## GaAlP2 (R3m), on the lattice of InAlP2
TPSS results
effective mass of electrons: 0.10 m₀

## Al2GaP3 (I-4m2, No. 119), +1.6% uniaxial strain along [001]
r²SCAN+D3(BJ) results
effective mass of electrons: 0.34 m₀

## Zn2CaAs2 (P-3m1, No. 164)
r2SCAN meta-GGA results
effective mass of electrons: 0.19 m₀

## 4H-ZnS
GLLB-SC results
effective mass of electrons: 0.21 m₀
expt.: ZnS (phase not stated): electron mass = 0.28 m_e (at Γ)

## 3C-SiC, +2% uniaxial strain along [110], other dimensions held
DFT (PBEsol) results
remark: doubtful: the result may have an error that comes from the set-up or the analysis
effective mass of electrons: 0.30 m₀
expt.: unstrained SiC (zincblende, F-43m): electron mass = 0.31 m_e

## GaYN2 (P-4m2, No. 115), -0.75% biaxial strain in the (110) plane
PW91 results
effective mass of electrons: 0.22 m₀

## rock-salt SrSe (Fm-3m)
DFT-LDA results
effective mass of electrons: 0.37 m₀

## CaF2 (Fm-3m), at 4 GPa
DFT (PBEsol) results
effective mass of electrons: 0.55 m₀

## cubic BAs, at 10 GPa
GFN1-xTB (tight binding) results
effective mass of electrons: 0.33 m₀

## tetragonal TiPbO3, -2% biaxial strain in the (001) plane
r2SCAN meta-GGA results
remark: doubtful
effective mass of electrons: 1.01 m₀

## GeC (R-3m, No. 166), +2.4% uniaxial strain along [0001]
GFN1-xTB (tight binding) results
effective mass of electrons: 0.13 m₀

## ordered YSc0.5Ga0.5N2 (R-3m, No. 166)
DFT-LDA results
effective mass of electrons: 0.30 m₀

## ordered In0.5Al0.5N (Pmc21, No. 26)
DFT (PBEsol) results
effective mass of electrons: 0.17 m₀

## ordered Sc0.5In0.5N (R-3m, No. 166)
DFT-LDA results
effective mass of electrons: 0.40 m₀

## ordered Sc0.5Al0.5N (P4/mmm, No. 123)
DFT (PBEsol) results
effective mass of electrons: 0.21 m₀

## zinc-blende InP (F-43m), -1% biaxial strain in the (111) plane
PW91 results
effective mass of electrons: 0.04 m₀
expt.: unstrained InP (F-43m): electron mass = 0.08 m_e (300 K)